{"compound": "CH2-adsorbed α-quartz SiO2 (0001) surface, 9.7 geminal silanol groups/nm²", "system": "coverage 0.70 per nm², reacted: CH3O (with OH from the surface, on Si)", "method": "ωB97M-V//r2SCAN+rVV10", "remark": "the same calculation in r2SCAN+rVV10 missed its lab check; other products may be lower", "reaction energy for chemisorption from the gas, with reaction at the surface (negative = exothermic) [eV]": -2.76}
{"compound": "GeCl4 on clean Si(100)-p(2×2) with buckled dimers", "system": "coverage 0.85 per nm², reacted: split into GeCl2 (on Si) and 2 × Cl (on Si), 2 Ge-Cl bonds opened", "method": "r2SCAN+rVV10", "remark": "this method missed its lab check; other products may be lower", "reaction energy for chemisorption from the gas, with reaction at the surface (negative = exothermic) [eV]": -4.94}